Calculated properties

r2SCAN+rVV10 with HSE06 band edges gives C2/c Ta2O5(100) on Fd-3m ZnAl2O4(111) a VBM of Ta2O5 relative to ZnAl2O4 of -0.0312 eV and a CBM of Ta2O5 relative to ZnAl2O4 of -1.38 eV.

r2SCAN+rVV10 predicts that RuB2(001) (Pmmn) on NbO2(100) (I41/a) (remark: this method failed a lab check: work of separation) has a work of interfacial separation of 1.32 J m⁻².

HSE06 + spin-orbit coupling gives the GaAs1−xSbx (x = 0.25)/In0.125Al0.25Ga0.625As heterojunction, strained to GaAs (001) a CBM of In0.125Al0.25Ga0.625As relative to GaAs0.75Sb0.25 of 0.0699 eV, a VBM of GaAs0.75Sb0.25 relative to In0.125Al0.25Ga0.625As of 0.468 eV, a calculated E_g(GaAs0.75Sb0.25) of 0.941 eV and a calculated E_g(In0.125Al0.25Ga0.625As) of 1.48 eV.

r2SCAN+rVV10 gives SnS2 on MgAl2S4 an interlayer binding energy of 12.2 meV/Å^2, a d_int of 3.49 Å and an interface dipole Δ of 0.0503 eV.

a dielectric-dependent hybrid + spin-orbit coupling predicts that the BaxCa1−xZrO3 (x = 0.5)/PbZrO3 heterojunction, strained to PbZrO3 (001) (remark: this method failed a lab check: barrier for electrons) has a CBM of PbZrO3 relative to Ba0.5Ca0.5ZrO3 of -0.845 eV.

Experiment gives Fe on Si a Schottky barrier for electrons of 0.63 eV (single crystal, (111) face, clean cleaved surface, I-V). r2SCAN with HSE06 band edges gives Fe on Si(110) an E_c − E_F at the interface of 0.469 eV and an E_F − E_v at the interface of 0.650 eV.

r2SCAN+rVV10 gives P-3m1 SrZn2As2(0001) on P63/mmc MoTe2(0001) a work of interfacial separation of 0.394 J m⁻², a smallest cross-interface atomic separation of 3.27 Å and an interface dipole Δ of 0.280 eV.

r2SCAN+rVV10 with HSE06 band edges predicts that a PtTeS/MoxW1−xSe2 (x = 0.5) heterobilayer (remark: unreliable, as it has next to no gap; this method failed a lab check: barrier for holes) has a VBM of Mo0.5W0.5Se2 relative to PtTeS of 0.899 eV.